When a surface Ru atom (bonded to H and 9 Ru, and to C of the adsorbate; level with the adsorbate-free surface's top heavy atom; one of 2 alike) beside reacted SiMe3(NHSiMe3) (split into C5H16NSi2 (on Ru) and CH3 (on Ru)) on bare Ru(0001) (coverage 0.99 per nm²) is calculated with r²SCAN+rVV10 (remark: other products may be lower), the Ru-H bond distance is 1.96 Å, the shortest Ru–Ru bond length is 2.58 Å, the maximum bond distance r_max(Ru–Ru) is 2.73 Å and the r(Ru_surf–C_ads) is 2.36 Å.